DFT results

When an In atom (in C2H6In; bonded to 2 C, and to 2 Ge of the surface) of the adsorbed product of the step InMe3 → InMe2* + Me* on bare Ge(100), with buckled dimers (p(2×2)) (coverage 0.78 per nm²) is calculated with r2SCAN+rVV10 (remark: the product may have lower forms), the length of the In–C bond is 2.17 angstrom, the smallest r(In–Ge) to a substrate atom is 2.74 angstrom, the longest adsorbate–surface In–Ge bond is 2.95 angstrom and the height relative to the topmost heavy atom of the surface before adsorption is 1.8 angstrom.